Simulation summary

Crystal  System  Method  Remark  Size of the quadrupole coupling C_Q of ¹¹⁵In (mean over 4 sites where that is In) [MHz]  Size of the quadrupole coupling C_Q of ¹¹⁵In (lowest of 4 sites where that is In) [MHz]  Size of the quadrupole coupling C_Q of ¹¹⁵In (highest of 4 sites where that is In) [MHz]  Scatter (1σ) of the size of the quadrupole coupling C_Q of ¹¹⁵In (over 4 sites where that is In) [MHz]
amorphous 1:2:1 indium-gallium-zinc oxide  nearest metal to an H on metal at interstitial H (charge -1)  r²SCAN  such values missed their lab check, which had only other elements; a learned potential made the glass; some sites include a lasting rearrangement of the glass; most sites probably have a lower form  385  323  480  76